Calculated properties

Q: What does hybrid DFT (HSE06) give for oxygen interstitial near the heterointerface of an amorphous La2O3 film on amorphous SiO2 (in amorphous La2O3, 4.4 Å from interface 1, coordinated by 2 La and 1 Si in charge state +2 and by 2 La and 1 Si in charge state -2) (remark: one site in one model; a metastable level; includes a wider rearrangement of the stack; the defect moves or rebonds away from this site; not converged with the cell's size; its depth differs with its charge; this method missed its lab check)?
A: The +2/+1 trap level above the valence band edge of amorphous La2O3 is 1.91 eV, the E_CBM(a-La2O3) − ε(+2/+1) is 2.82 eV, the +2/+1 trap level above the valence band edge of amorphous SiO2 is 3.98 eV, the E_CBM(a-SiO2) − ε(+2/+1) is 3.49 eV, the +1/0 trap level above the valence band edge of amorphous La2O3 is 0.72 eV and the E_CBM(a-La2O3) − ε(+1/0) is 4.00 eV.